According to LDA, orthorhombic Ag2ZnSnS2Se2 [Fmm2] has a volume of 23.2 Å³/atom. At the HSE level, MgYAu2Cd2 [P-3m1] (+1.5% biaxial strain in the (0001) plane) (remark: without LO-TO splitting) shows a highest zone-center phonon frequency of 233 cm-1. According to r2SCAN+rVV10, CuFe2IO6 [R3] has a volume of 11.2 Å³/atom. At the HSE level, NiPtPb2 [P-3m1] shows a volume of 20.2 Å³/atom. According to HSE06+BSE, MgGa2O4 [Cmcm] (on the lattice of MgAl2O4) has a refractive index at 589 nm with excitons of 1.901. In experiments on unstrained MgGa2O4 (spinel, Fd-3m), the refractive index is 1.869 (single crystal, at 800 nm, ellipsometry). At the HSE level, monoclinic In2S2Te [Cc] shows a formation energy of -0.57 eV/atom. At the GAM level, CsKCd2Cl4Br2 [I4/mmm] shows a formation energy of -1.41 eV/atom. At the HSE level, tetragonal Nb5TaSn2 [P-4m2] shows a density of states within about 0.2 eV of the Fermi level of 0.860 states/eV per atom. At the r²SCAN level, BeZn2SSe2 [Imm2] shows a density of 4.618 g/cm³, a mean distance to the nearest neighbour of 2.306 Å, a lattice constant a of 3.798 Å, a lattice constant b of 3.817 Å, a lattice constant c of 16.36 Å and a mean distance from the Be site to its 4 nearest neighbours of 2.231 Å. At the rev-vdW-DF2 level, tetragonal YTi2N3 [I4/mmm] shows a volume of 11.2 Å³/atom. At the GGA-PBEsol level, triclinic In2GaAuO6 [P-1] (remark: without LO-TO splitting) shows a highest zone-center phonon frequency of 665 cm-1. According to LDA, Zn2AsBr [P-4m2] (on the lattice of Zn2PBr) has a calculated band gap of 0.85 eV. At the r²SCAN level, monoclinic Ca6Te2S3Se [C2] (using the Sr6Te2S3Se cell parameters) (remark: without LO-TO splitting) shows a highest zone-center phonon frequency of 220 cm-1. At the SCAN+rVV10 level, cubic NiPd3In8 [Pm-3m] (remark: doubtful) shows a density of states within about 0.4 eV of the Fermi level of 0.339 states/eV per atom. According to vdW-DF3-opt2, BaNiGa2 [R-3m] (on the lattice of BaIrGa2) has a density of states within about 0.2 eV of the Fermi level of 0.814 states/eV per atom and a mean Fermi velocity of 4.078 10⁵ m/s. According to r²SCAN, La6CuNi3 [Amm2] has a volume of 26.3 Å³/atom.